PbSn2Ca3S6 in C2/m
functional: r²SCAN
ΔEf: -1.49 eV/atom

Ga2CuLaAg in I-4m2
functional: SOGGA11
ΔEf: -0.43 eV/atom

ordered Mg0.2Hg0.2Zn0.6S in R3m
functional: LDA
ΔEf: -0.88 eV/atom

ordered K0.5Na0.5NbO3 in R3m
functional: r²SCAN
ΔEf: -2.75 eV/atom

RbLiCdO2 in P3m1
functional: GGA-PBEsol
ΔEf: -1.30 eV/atom

GaYLaSi in F-43m
functional: r²SCAN
ΔEf: -0.55 eV/atom

ScSbSe in P4/nmm
functional: r2SCAN+SOC
ΔEf: -1.25 eV/atom

LiGeTaO5 in C2/c
functional: GGA-PBEsol
ΔEf: -2.34 eV/atom

In7P6Sb in R3m
functional: LDA
remark: doubtful: it includes the strain energy of another functional's geometry
ΔEf: -0.17 eV/atom

ZnHfN2 in P3m1
functional: RPA@r2SCAN
ΔEf: -1.10 eV/atom

AuIrS2 in R-3m
functional: LDA
remark: doubtful: it includes the strain energy of another functional's geometry
ΔEf: -0.42 eV/atom

MgCoSb in F-43m
functional: PET-OMat-S (machine-learned potential)
ΔEf: -0.17 eV/atom

TiSiC2 in P3m1
functional: HSE06
ΔEf: -0.20 eV/atom

Y2BiSbS6 in Pm
functional: SevenNet-0 (machine-learned potential)
ΔEf: -1.16 eV/atom

ScLa2SbTe6 in Cm
functional: LDA
ΔEf: -1.04 eV/atom

Re5V3 in P4/mmm
functional: HSE06
ΔEf: -0.39 eV/atom

Ti4C3 in Cmmm
functional: vdW-DF-cx
remark: doubtful: it includes the strain energy of another functional's geometry
ΔEf: -0.88 eV/atom

AlHf2C MAX phase in P6_3/mmc
functional: PET-OMat-S (machine-learned potential)
ΔEf: -0.73 eV/atom

Mo2WTaP4 in Amm2
functional: PET-OMat-S (machine-learned potential)
ΔEf: -0.66 eV/atom

Al3Ir2 in P-3m1
functional: RPA@r2SCAN
ΔEf: -0.78 eV/atom

TaHf2Se3Te3 in P3m1
functional: rVV10
ΔEf: -0.81 eV/atom

Ir3Ti2Sr in P4/mmm
functional: r²SCAN
ΔEf: -0.71 eV/atom

Cu4Au2Pt in I4/mmm
functional: HSE06
ΔEf: -0.05 eV/atom

Ba2Ag in I4/mmm
functional: BLYP
remark: doubtful: it relaxed to a cell whose proportions differ from the given one's by over 8%
ΔEf: -0.21 eV/atom